formula & space group & system & theory & remark & result \\
\hline
monoclinic PtSnSe3 & #12 & - & r2SCAN+rVV10 & - & hole mass (harmonic mean over directions) 0.897 m_e \\
Cu2CdGeTe4 & I-4 & - & DFT (PBEsol) & - & volume 28.2 Å³ per atom \\
Ba2GaSnP & P21/m & - & SevenNet-0 (machine-learned potential) & - & volume 35.6 Å³ per atom \\
trigonal W3TaS2Se4Te2 & #156 & P3m1 ordering, 4% unlike pairs & HSE06+D3(BJ) & doubtful: it includes the strain energy of another functional's geometry & energy relative to the P3m1 order with 0% unlike pairs -2.700 meV/atom \\
PbZn2SnTe4 & Pmmm & - & DFT (LDA) & doubtful: it includes the strain energy of another functional's geometry & formation energy -0.11 eV per atom \\
tetragonal Ti2Nb2WRu3 & #99 & - & rMS-RPBEl & - & density of states within about 0.2 eV of the Fermi level 0.510 states/eV per atom \\
orthorhombic InNi4 & #71 & treated as non-magnetic & DFT (PBEsol) & - & density of states within about 0.4 eV of the Fermi level 1.557 states/eV per atom; energy relative to the ferromagnetic start 7.98 meV per Ni atom \\
tetragonal SiSe2 (silicon diselenide) & #140 & - & PBEsol+D3(BJ)+SOC & - & electron effective mass 0.80 electron masses \\